Computed values

Crystal  Space group  Case  Theory  Remark  Result
ferroelectric LiTaO₃  -  substitutional P impurity at the Ta site  HSE06  -  distance from the P atom to its nearest neighbour, O (charge -2) 1.64 Å; displacement of the P atom from the lattice site (charge -2) 0.44 Å
W  Pm-3n  Fe migration by the interstitial mechanism  r2SCAN  this method missed its lab check  energy of the highest saddle above the substitutional guest 5.48 eV
TiSi₂  Cmcm  C49 structure, axes a < c < b, in shear on (010) along [100], other stresses relaxed  PBEsol  past the first instability in r2SCAN  true shear stress (at 21% shear strain) 17.1 GPa; true shear stress (at 22.8% shear strain) 17.3 GPa; true shear stress (at 23.6% shear strain) 17.1 GPa; true shear stress (at 24.5% shear strain) 15.8 GPa
(101)-oriented α-cristobalite SiO₂ with a single-silanol surface concentration of 4.9 × 10¹⁴ cm⁻²  -  In atom (bonded to 3 Br, and to O of the surface) of intact adsorbed InBr3, coverage 0.61 per nm²  r2SCAN ΔSCF on r2SCAN+rVV10 geometries  its lab check passed, but had no case like this; its calibration, in a metal, may not carry over  core-level In 3d5/2 binding energy (from the vacuum level of the adsorbate-free surface, calibrated to one measured line) 451.66 eV
Si(100)-(2×1), with one Cl on each dimer atom  -  etch step (*Ge)2(*GeCl)SiCl + Cl(g) → (*Ge)(*GeCl)SiCl2 + *Ge• (Cl• breaking the Si-Ge back bond, from the Si side; Ge in place of three of the site's Si neighbours), 1.18 nm² cell  r2SCAN+rVV10  without the halogen atom's spin-orbit coupling  zero-point correction to the adsorption energy before reaction 0.01 eV
an extra Ni atom in amorphous Ta2O5  -  Fermi level at mid-gap  PBEsol on r2SCAN geometries  not checked against measurements; a learned potential made the glass  most stable charge state 2 e
clean (111) surface of iridium  -  O atom (in CO; bonded to C) of reacted Co(CO)3(NO) (split into C2CoNO3 (on Ir) and CO (on Ir)), coverage 0.98 per nm²  r2SCAN ΔSCF on r2SCAN+rVV10 geometries  its lab check passed, but had no case like this; other products may be lower  core-level O 1s binding energy (from the Fermi level, calibrated to one measured line) 532.09 eV
hydroxylated (0001)-oriented wurtzite ZnO surface with 5.6 × 10¹⁴ bridging OH/cm²  -  band of the Zn-O stretch of OH bonded to Zn (one mode per cell) at the reacting site after the step O-H* + HfCl4 → O-HfCl3* + HCl, 1.1 nm² cell  rev-vdW-DF2  the slab has an unscreened polarization field; the product may have lower forms  mean length of the stretching bonds 1.934 Å
amorphous In-Ga-Zn oxide (In:Ga:Zn = 1:4:1)  -  Ga atom (neighbours O at 1.84, 1.90, 1.96 and 1.96 Å; H at 1.70 Å; nearest metal Ga at 3.20 Å; 1.7 Å from the defect) at interstitial H (charge -1; as H on metal; nearest metals Ga at 1.7 Å, Ga at 1.8 Å, Ga at 2.7 Å, Ga at 2.9 Å and Zn at 3.2 Å)  HSE06 ΔSCF on r2SCAN geometries  not checked against measurements; a learned potential made the glass; usually not the lowest form at this charge; without the cell's charged background, about 0.2 eV higher per unit of positive charge  core-level Ga 2p binding-energy shift (relative to its element's mean in the defect-free film) -0.54 eV
alpha-Al₂O₃  R-3c  substitutional Re impurity at the Al site, charge +2, spin 1, about C1 symmetry, nucleus: Al with 6 O at 1.81 to 2.05 Å, 2.9 Å from the atom with the most spin  r2SCAN on HSE06 geometries  the isotropic part lacks core polarization  isotropic ²⁷Al hyperfine coupling a 9.18 MHz; axial ²⁷Al hyperfine coupling b (A∥ = a + 2b) 0.94 MHz
the reaction Al(N(CH3)2)3* → Al(N(CH3)2)2* + N(CH3)2* on Al-terminated NiAl(100)  -  -  r2SCAN+rVV10//rev-vdW-DF2  this method puts whole depositions too far uphill  reaction energy (each species adsorbed separately) -0.41 eV
zinc-blende InP  F-43m  H-vacancy pair (Hᵢ–Vac_P), charge +1, spin 1/2, about Cs symmetry, nucleus: P with 4 In at 2.54 to 2.56 Å, 2.56 Å from the atom with the most spin, mean of 2 alike  r2SCAN on HSE06 geometries  this charge is never the stable one  net spin on the atom (in its Voronoi cell) 0.077 electrons
the aqueous oxidation of the Si-H bond of Si(SiH3)2(OH)-H (a cluster model of silicon) by H2O2 with F⁻  -  3 further explicit waters, etchant at 1 mol/L, its parts already together, multistep oxidation  ωB97M-V/C-PCM//B3LYP-D4  this method missed its lab check  Gibbs energy barrier at 25 °C (largest rise from the reactants or any minimum reached first) 90.2 kJ/mol; log10 of the Eyring rate per bond in s⁻¹ (25 °C, 1 mol/L of preassociated etchant) -3.0
reaction Ru(PhEt)(chd)* → Ru(chd)* + PhEt* on Ru(0001) precovered with 3.8 NH per nm²  -  1.59 nm² cell, PhEt: ethylbenzene, chd: 1,3-cyclohexadiene  rev-vdW-DF2  -  Ru-C distance in the transition state (breaking bond) 2.24 Å; magnitude of the transition state's imaginary frequency (rigid slab) 50 cm-1; net Bader charge on the adsorbate in the transition state -0.41 e; zero-point correction to the forward barrier -0.09 eV
Al  Fm-3m  randomly placed F atoms on Al sites, 2.9 per 100 lattice sites  PBEsol  many defects may have changed form on relaxing  density 2.73 g/cm³; volume change from the perfect crystal with as many sites (uncertain by 0.5 points or more) 0.4 %
HfO₂(-111) (monoclinic, hydroxylated, 2.3 terminal OH + 2.3 bridging OH + 2.3 H₂O per nm²)  -  surface Hf atom (bonded to 6 O, and to N of the adsorbate; 1.9 Å below the adsorbate-free surface's top heavy atom) beside the adsorbed product of the step O-H* + Zr(NMe2)4 → O-Zr(NMe2)3* + HNMe2, coverage 0.76 per nm²  PBEsol ΔSCF on r2SCAN+rVV10 geometries  its lab check passed, but had no case like this; its calibration, in a metal, may not carry over; the product may have lower forms; less sure for a transition metal in a compound  core-level Hf 4f7/2 binding energy (from the vacuum level of the adsorbate-free surface, calibrated to one measured line) 20.74 eV